Computed values

Ga4Li3SbTe6 (R3, #146) by hybrid DFT (HSE06) => theoretical energy band gap 2.05 eV
Al3Zn3Dy4As9 (P-3m1, #164) by DFT (r2SCAN) => bulk elastic modulus 64 GPa
BeB10C4 (C2, #5), (10-1) slab by DFT (r2SCAN) => γ_surf 2.37 J/m2
EuCoP (P63/mmc) by DFT (r2SCAN) => V/N 18.4 Å³/atom
monoclinic MoGd2O6 by r2SCAN+rVV10 (remark: the magnetic order is undecided) => max. atomic moment 6.84 μB, magnetisation μ0M 0.00 T, energy of the lowest non-ferromagnetic order relative to the ferromagnetic state -2 meV per magnetic atom
SrRuSi (P4/nmm) by r2SCAN+rVV10 => V/N 23.0 Å³/atom
Fe3Ta2Ge2 (R3m, #160), (01-12) slab, no spin by DFT (r2SCAN) (remark: may be polar) => γ_surf 2.79 J/m2
CdMn3Te4 (P-43m) by hybrid DFT (HSE06) => theoretical energy band gap 2.47 eV
Ir4YCsGe2Si2 (P4/mmm, #123) by DFT (r2SCAN) => ρ_calc 9.54 g cm⁻³, formation energy ΔEcp relative to the most competing phases 21 meV/atom, E_coh 5.82 eV atom⁻¹, density of states at the Fermi level 0.35 per eV per atom
Hf3Zr4TaC4N4 (I4/mmm) by DFT (r2SCAN) => V/N 12.1 Å³/atom
HfTiF6 (Fm-3m) by hybrid DFT (HSE06) => theoretical energy band gap 2.45 eV
Be3MgTe4 (Pmn2_1, #31), Sb on the Te site by r2SCAN, against HSE06's band edges => dopant acceptor level above the VBM 0.88 eV, energy separation between the deepest defect level and the nearest band edge 0.88 eV